Calculated properties

With MEAM (force field), we obtain for the (100) surface of Pt5Cu4 in I4/mmm (12.1 Å film) a surface energy of 1.71 J m-2.

Calculations on the (110) surface of TiVRuSn in F-43m (4.4 Å film) with HSE06 (remark: doubtful: it includes the strain energy of another functional's geometry) yield a surface energy of 2.01 J m-2.

With r2SCAN, we obtain for a (010)-oriented surface of PtMoHf2Si2 in Pmc21, No. 26 (t_film = 15.4 Å) a surface energy of 2.41 J m-2.

Calculations on a (001)-oriented surface of NbTi8 in I4/mmm, No. 139 (t_film = 4.0 Å) with PBEsol yield a surface energy of 1.68 J m-2.

With BEEF-vdW, we obtain for a (010)-oriented surface of InCu2Pt3 in Cmmm, No. 65 (t_film = 6.0 Å) (remark: doubtful: it includes the strain energy of another functional's geometry) a surface energy of 1.24 J m-2.

With HSE06, we obtain for a (100)-oriented surface of TiScN in Pnma, No. 62 (t_film = 10.6 Å) (remark: doubtful: it includes the strain energy of another functional's geometry) a surface energy of 1.75 J m-2.

Calculations on a (100)-oriented surface of ZrNiGeAs in P4/nmm, No. 129 (t_film = 5.6 Å) with MACE-MPA-0 (machine-learned potential) yield a surface energy of 1.43 J m-2.

With SOGGA, we obtain for the (001) surface of Cu2InSn in Pmmn (21.3 Å film) (remark: doubtful: it includes the strain energy of another functional's geometry) a surface energy of 1.01 J m-2.